First-principles data

Formula & Space group & Functional & Energy width ΔE of the hyperbolic window [eV] & avg. Im ε$_{inter}$ for λ from 800 to 2500 nm \\
\hline
tetragonal MnNi$_9$Al$_2$ & No. 123 & DFT-r2SCAN & 0.00 & 44 \\
Pt7CuBi2Sb2 & I4/mmm & DFT-r2SCAN & 0.00 & 53 \\